{"formula": "WRuIr₂O₈", "sg": "Cmmm", "xc": "DFT (LDA)", "remark": "doubtful: it includes the strain energy of another functional's geometry", "formation energy per atom [eV atom⁻¹]": -1.53}
{"formula": "TaSiC₂", "sg": "P6₃mc", "case": "+3% axial strain in the [1-100] direction", "xc": "DFT-PBE", "volume per atom [A^3/atom]": 12.6}
{"formula": "Y₂In₃GaN₆", "sg": "Cm", "xc": "DFT (LDA)", "conduction-band effective mass [mₑ]": 0.24}
{"formula": "Sc₅Al₃N₈", "sg": "P3m1", "xc": "PET-MAD-S 1.6 (machine-learned potential)", "formation energy per atom [eV atom⁻¹]": -1.80}
{"formula": "YMgAl", "sg": "P-62m", "xc": "DFT-PBEsol", "formation energy per atom [eV atom⁻¹]": -0.18}
{"formula": "Ga₃AlN₄", "sg": "R-3m", "case": "(0001) biaxial strain, ε_∥ = +1.5%, ε_⊥ = 0", "xc": "PBE+D4", "directionally averaged hole effective mass (harmonic mean) [mₑ]": 0.714}
{"formula": "ZrSnO4", "sg": "Cmmm", "case": "-3% biaxial strain in the (010) plane", "xc": "DFT-PBEsol", "d_max from Sn to its first coordination shell [Å]": 2.067}
{"formula": "GaAlN₂", "sg": "P3m1", "case": "uniaxial ε_[0001] = +2%, ε_⊥ = 0", "xc": "MS2", "conduction-band effective mass [mₑ]": 0.22}
{"formula": "fluorite-type CoSi₂", "case": "uniaxial ε_[110] = +3%, ε_⊥ = 0", "xc": "GFN1-xTB (tight binding)", "remark": "without LO-TO splitting", "highest Γ-point phonon frequency [1/cm]": 317}
{"formula": "WVSn₂S₈", "sg": "C2/m", "case": "-0.75% axial strain in the [010] direction", "xc": "DFT-PBEsol", "N(E) within ~0.4 eV of E_F [states/eV per atom]": 0.476, "strain energy [meV per atom]": 0.183, "σ (uniaxial, tension positive) [GPa]": -0.223}
{"formula": "ZrWS2", "sg": "Pmm2", "xc": "PET-MAD-S 1.6 (machine-learned potential)", "volume per atom [A^3/atom]": 15.9}
{"formula": "CaPbSn₂O₆", "sg": "Amm2", "xc": "DFT-PBEsol", "remark": "doubtful", "directionally averaged hole effective mass (harmonic mean) [mₑ]": 1.496}
{"formula": "PbZnS₂", "sg": "P3m1", "case": "at the lattice parameters of HgZnS₂", "xc": "HSE06@PBE", "calculated E_g^dir [eV]": 1.620}
{"formula": "LaH₂F", "sg": "P6/mmm", "case": "-3% axial strain in the [11-20] direction", "xc": "DFT-PBEsol", "lowest optical phonon frequency at Γ (imaginary shown as negative) [1/cm]": 43.73, "mean high-frequency relative permittivity": 3.994}
{"formula": "WHfS2Te2", "sg": "P-6m2", "xc": "rev-vdW-DF2", "volume per atom [A^3/atom]": 23.5}
{"formula": "ZnI₂O₆", "sg": "P2₁", "case": "(001) plane strained biaxially by -1.5%", "xc": "AM05", "remark": "doubtful: it relaxed to a cell whose proportions differ from the given one's by over 8%", "strain energy [meV per atom]": 1.537, "mean biaxial stress (tension positive) [GPa]": -1.172}
{"formula": "corundum-type In₂O₃", "sg": "R-3c", "case": "(11-20) plane strained biaxially by +2%", "xc": "DFT-PBEsol", "strain energy [meV per atom]": 6.899, "mean biaxial stress (tension positive) [GPa]": 4.377}
{"formula": "MgCdSe₂", "sg": "R-3m", "case": "at the lattice parameters of MgZnSe₂", "xc": "PET-MAD-S 1.6 (machine-learned potential)", "Voigt–Reuss–Hill shear modulus [GPa]": 46.91, "E_Hill [GPa]": 121.5, "elastic tensor component C11 [GPa]": 159.6, "elastic tensor component C12 [GPa]": 61.47, "elastic tensor component C13 [GPa]": 73.75, "elastic tensor component C33 [GPa]": 150.8}
{"formula": "Hf₂TiMoSi₂", "sg": "P2₁/m", "case": "(010) plane strained biaxially by +1.2%", "xc": "MACE-MPA-0 (machine-learned potential)", "volume per atom [A^3/atom]": 16.9}
{"formula": "HfTiN₂", "sg": "Pmmn", "case": "(001) plane strained biaxially by -0.75%", "xc": "WC", "N(E) within ~0.2 eV of E_F [states/eV per atom]": 0.364}
{"formula": "Li₂TaNbO₆", "sg": "P4/m", "xc": "DFT-PBE", "remark": "without LO-TO splitting", "highest Γ-point phonon frequency [1/cm]": 857}
{"formula": "ScFeGe", "sg": "P-62m", "case": "(10-10) plane strained biaxially by +1%", "xc": "DFT-PBE", "volume per atom [A^3/atom]": 16.2}
{"formula": "Mn₃S₂Se", "sg": "I-4m2", "case": "in the ferromagnetic phase", "xc": "LAK", "maximum spin magnetic moment on a single atom [μB]": 4.492}
{"formula": "orthorhombic ZnSiN₂", "sg": "Pna2₁", "case": "+1% axial strain in the [100] direction", "xc": "r²SCAN+rVV10", "calculated energy band gap [eV]": 3.82}
{"formula": "CuGe₄Se₂Te₃", "sg": "Cm", "xc": "PW91", "calculated energy band gap [eV]": 0.00}
{"formula": "TaSTe", "sg": "F-43m", "xc": "DFT-PBEsol", "mass density [g/cm3]": 7.953, "mean distance to the closest neighbouring atom [Å]": 2.568, "lattice constant a [Å]": 10.44, "mean distance d_avg of the 3 nearest atoms from the Ta site [Å]": 2.412}
{"formula": "Mg₇Ti", "sg": "Fm-3m", "xc": "DFT-PBE", "N(E) within ~0.2 eV of E_F [states/eV per atom]": 0.595, "degree of spin polarisation around E_F [%]": -41.26, "Voigt–Reuss–Hill shear modulus [GPa]": 22.75, "E_Hill [GPa]": 57.87, "elastic tensor component C11 [GPa]": 55.20, "elastic tensor component C12 [GPa]": 35.72}
{"formula": "LiLaHfTiO6", "sg": "F-43m", "xc": "DFT-r2SCAN", "formation energy per atom [eV atom⁻¹]": -3.38}
{"formula": "PtHgPb₄", "sg": "I422", "xc": "SevenNet-0 (machine-learned potential)", "lowest optical phonon frequency at Γ (imaginary shown as negative) [1/cm]": -30.42}
{"formula": "Dy3Fe6Co5B4", "sg": "P6/mmm", "xc": "DFT-PBE", "volume per atom [A^3/atom]": 12.2}
{"formula": "ScAlP₂", "sg": "P3m1", "xc": "PET-OMat-S (machine-learned potential)", "remark": "without LO-TO splitting", "highest Γ-point phonon frequency [1/cm]": 377}
{"formula": "rock-salt LiCl", "sg": "Fm-3m", "xc": "DFT-r2SCAN", "lattice constant a [Å]": 5.091, "mass density [g/cm3]": 2.134, "mean distance to the closest neighbouring atom [Å]": 2.546, "closest interatomic contact involving lithium [Å]": 2.546, "measured": "a = 5.13 Å (cF8), density 2.07 g/cm³ (theoretical density)"}